formula & symmetry & system & functional & remark & result \\
\hline
La2Zn4SnGe3 & C222 & indium incorporated on the germanium sublattice (4-fold site), substitution level 1/9 & DFT (PBEsol) & - & lattice constant a 6.344 Å; lattice constant b 6.315 Å; lattice constant c 10.16 Å; mean distance from the doped site to its 4 nearest neighbours 2.711 Å; change in volume per atom 0.905 % \\
rutile VO2 & P4_2/mnm & lead incorporated on the vanadium sublattice, substitution level 1/8 & HSE06 hybrid DFT & doubtful: it includes the strain energy of another functional's geometry & substitution energy 5.36 eV \\